With HSE06, we obtain for a (10-10)-oriented surface of hexagonal Ti2Ge (P-62m) (11.9-Å-thick slab) a computed band gap of 0.00 eV.
With HSEsol, we obtain for Ca2PbSnO6 (P21/c) a computed band gap of 2.76 eV.
With LDA, we obtain for rhombohedral Bi2AsTe (R-3m) a computed band gap of 0.00 eV.
With PBEsol+D3, we obtain for monoclinic La2Zn3Ag5 (C2) a computed band gap of 0.00 eV.